{"formula": "surface reaction COOH_ads → CO_ads + OH_ads over Mo(111)", "xc": "rev-vdW-DF2", "remark": "this method missed its lab check", "forward activation barrier from the adsorbed reactant [eV]": 0.19}
{"formula": "dissociation of adsorbed CH3CHCH into adsorbed CH3CCH and H on Ni(111)", "xc": "r2SCAN+rVV10//rev-vdW-DF2", "remark": "the same calculation in rev-vdW-DF2 missed its lab check", "forward activation barrier from the adsorbed reactant [eV]": 0.30}
{"formula": "SiH2I2(a) → SiH2I(a) + I(a) on the Si-terminated (111) face of CoSi2", "xc": "optB88-vdW//rev-vdW-DF2", "remark": "the same calculation in rev-vdW-DF2 missed its lab check", "forward activation barrier from the adsorbed reactant [eV]": 0.46, "E_a,app (from the gas-phase reactant) [eV]": -0.17}
{"formula": "the reaction SiH2OH* → SiHOH* + H* on Si-terminated Mo3Si(110)", "xc": "rev-vdW-DF2", "remark": "this method missed its lab check", "forward activation barrier from the adsorbed reactant [eV]": 0.09}